First-principles data

beta-silicon nitride (P6_3/m, No. 176), B_Si–C_N pair, charge -1, spin 1/2, on the N site with 3 Si at a mean 1.73 Å, about Cs symmetry, nucleus: N with 1 B at 1.62 Å and 2 Si at 1.71 to 1.72 Å, 2.65 Å from the atom with the most spin, mean of 2 alike | r2SCAN on HSE06 geometries | ¹⁴N NQCC -2.43 MHz | net spin within the atom's Voronoi cell 0.021 electrons